First-principles data

crystal & symmetry & method & result \\
\hline
GeO$_8$SiSn$_2$ & Pm, No. 6 & DFT-PBE & Si–neighbour distance averaged over the 6 closest atoms 1.862 Å; Ge–neighbour distance averaged over the 6 closest atoms 1.942 Å \\
Ta6B4AlSi & C2/m & DFT (LDA) & Si–neighbour distance averaged over the 6 closest atoms 2.747 Å; Al–neighbour distance averaged over the 6 closest atoms 2.769 Å \\
Ge$_3$O$_{16}$SiSn$_4$ & Pmm2, No. 25 & DFT-PBE & Si–neighbour distance averaged over the 6 closest atoms 1.868 Å \\
Sn4Si3GeO16 & Immm & DFT-PBEsol & Si–neighbour distance averaged over the 6 closest atoms 1.831 Å \\
Ge$_2$O$_8$SiSn & Immm, No. 71 & DFT-PBEsol & Si–neighbour distance averaged over the 6 closest atoms 1.833 Å \\
Pb2SiGeO8 & Pm & DFT (LDA) & Si–neighbour distance averaged over the 6 closest atoms 1.843 Å; Ge–neighbour distance averaged over the 6 closest atoms 1.919 Å \\
GeSi3O8 & P2/m & DFT-PBEsol & Si–neighbour distance averaged over the 6 closest atoms 1.792 Å \\
Ta2WPtSiGe3 & Pm & DFT-PBE & Si–neighbour distance averaged over the 6 closest atoms 2.615 Å; Ge–neighbour distance averaged over the 6 closest atoms 2.675 Å \\